Calculated properties

Ga1 Hf4 P1 (P4/mcc) by DFT (r2SCAN) -> field gradient Vzz (Hf) 7.48 ×10²¹ V/m², field gradient's asymmetry (Hf) 0.06, quadrupole coupling size (Hf) 610 MHz, highest NQR line (Hf) 131 MHz, field gradient Vzz (Ga) 6.27 ×10²¹ V/m², field gradient's asymmetry (Ga) 0.00
Pd1 Rh2 Sc3 (P4/mmm) by DFT (r2SCAN) -> field gradient Vzz (Rh) 2.06 ×10²¹ V/m², field gradient's asymmetry (Rh) 0.00
Cr1 H1 O8 Se3 (Pnma) by r2SCAN+U -> field gradient Vzz (Cr) 0.70 ×10²¹ V/m², field gradient's asymmetry (Cr) 0.78, quadrupole coupling size (Cr) 2.54 MHz, highest NQR line (Cr) 1.40 MHz, field gradient Vzz (H) 4.00 ×10²¹ V/m², field gradient's asymmetry (H) 0.11
Cr1 K2 S4 Sc1 (P2/m) by DFT (r2SCAN) -> field gradient Vzz (Sc) 1.06 ×10²¹ V/m², field gradient's asymmetry (Sc) 0.64, quadrupole coupling size (Sc) 5.64 MHz, highest NQR line (Sc) 1.16 MHz, field gradient Vzz (Cr) 0.70 ×10²¹ V/m², field gradient's asymmetry (Cr) 0.33
Cu1 Ge3 Y3 (C2/m) by DFT (r2SCAN) -> field gradient Vzz (Cu) 1.48 ×10²¹ V/m², field gradient's asymmetry (Cu) 0.08, quadrupole coupling size (Cu) 7.87 MHz, highest NQR line (Cu) 3.94 MHz
P1 Rb1 Sn1 (P63mc) by r2SCAN+rVV10 -> field gradient Vzz (Rb) -5.20 ×10²¹ V/m², field gradient's asymmetry (Rb) 0.00, quadrupole coupling size (Rb) 16.8 MHz, highest NQR line (Rb) 8.40 MHz, field gradient Vzz (Sn) -17.5 ×10²¹ V/m², field gradient's asymmetry (Sn) 0.00
Ag2 Al1 Sc3 (Cmmm) by DFT (r2SCAN) -> field gradient Vzz (Ag) -0.69 ×10²¹ V/m², field gradient's asymmetry (Ag) 0.68, field gradient Vzz (Al) 0.58 ×10²¹ V/m², field gradient's asymmetry (Al) 0.41, quadrupole coupling size (Al) 2.07 MHz, highest NQR line (Al) 0.602 MHz
In5 K1 Te8 (C2/m) by r2SCAN+rVV10 -> field gradient Vzz (K) 1.14 ×10²¹ V/m², field gradient's asymmetry (K) 0.74, quadrupole coupling size (K) 1.66 MHz, highest NQR line (K) 0.904 MHz
C10H12AgAsF6N4 (C2/c) by r2SCAN+rVV10 -> field gradient Vzz (Ag) -24.4 ×10²¹ V/m², field gradient's asymmetry (Ag) 0.05, field gradient Vzz (As) -2.74 ×10²¹ V/m², field gradient's asymmetry (As) 0.29, quadrupole coupling size (As) 20.6 MHz, highest NQR line (As) 10.4 MHz
Mg3 O14 P4 Sr1 (P21/c) by DFT (r2SCAN) -> field gradient Vzz (Sr) -4.48 ×10²¹ V/m², field gradient's asymmetry (Sr) 0.52, quadrupole coupling size (Sr) 33.0 MHz, highest NQR line (Sr) 5.39 MHz
F5 La1 Mn1 (C2/c) by r2SCAN+U -> field gradient Vzz (La) -8.19 ×10²¹ V/m², field gradient's asymmetry (La) 0.23, quadrupole coupling size (La) 40.8 MHz, highest NQR line (La) 8.70 MHz, field gradient Vzz (Mn) 4.19 ×10²¹ V/m², field gradient's asymmetry (Mn) 0.82
Ca1 Cu1 O2 (Cmmm) by r2SCAN+U -> field gradient Vzz (Ca) -2.62 ×10²¹ V/m², field gradient's asymmetry (Ca) 0.06, quadrupole coupling size (Ca) 2.59 MHz, highest NQR line (Ca) 0.554 MHz